AlBInN7Sc4 [Cm, #8] / LDA (remark: doubtful: the gap is so narrow that the bands may be crossed or inverted) / calculated band gap 0.06 eV
HfSiO4 (hafnium(IV) silicate) [Cmmm, #65], (010) surface, 6.5 Å film / LDA / calculated band gap 1.94 eV; vs observed: bulk HfSiO4 (amorphous): band gap = 6.0 eV
N-phase sodium metaniobate / PBE+D3(BJ) / calculated band gap 2.73 eV; vs observed: NaNbO3 (Pbcm): band gap = 3.48 eV
InP2Tl [R3m, #160], (11-20) surface, 10.7 Å film / r2SCAN0 / calculated band gap 1.80 eV
AlInO3 [C2/m] / HSE06@PBE / calculated band gap 4.01 eV
S3SeSnTa [Pm, #6] / PBE / calculated band gap 0.00 eV
Li4NH [I41/a], (001) surface, 7.4 Å film / PBE+D4 / calculated band gap 1.01 eV
O6Si2Sn [C2, #5] / HSE06@PBE / calculated band gap 5.06 eV
ordered AlSe0.5S0.5 [R3m, #160] / HSE06@PBE / calculated band gap 2.00 eV
ω-titanium, (0001) surface, 9.3 Å film / PBEsol / calculated band gap 0.00 eV; vs observed: bulk Ti (P63/mmc): band gap = 0 eV (a metal, no gap)
BaCa3Zr4O12 [P-42m] / LDA / calculated band gap 3.67 eV
LiH (lithium hydride) [Fm-3m, #225], (110) surface, 5.7 Å film / WC / calculated band gap 3.26 eV
PbSnSSe [R3m], (11-20) surface, 6.3 Å film / PBE0@PBE / calculated band gap 1.26 eV
CuPt-ordered Ga0.5Al0.5As, (11-20) surface, 12.1 Å film / HSE06@PBE / calculated band gap 1.55 eV
MoNbSe8W2 [Pmm2, #25] / r2SCAN / calculated band gap 0.00 eV
wurtzite ZnS [P63mc] / r2SCAN / calculated band gap 2.64 eV; vs observed: band gap = 3.91 eV (2H, 2 K, gap at Gamma)